DFT-r2SCAN gives SrB<sub>2</sub>O<sub>3</sub>F<sub>2</sub> [P31m, No. 157] a compression modulus of 95 GPa. DFT-r2SCAN predicts that Ti6Sn3C4 [P-6m2] has a compression modulus of 146 GPa.